DFT results

compound	space group	method	remark	ScSeO–LaSeO mixing energy (Cmce endmembers as reference) [meV atom⁻¹]
LaScSe2O2	Aea2	HSE06 hybrid DFT	doubtful: the cell and its end members may not have kept one structure	50.52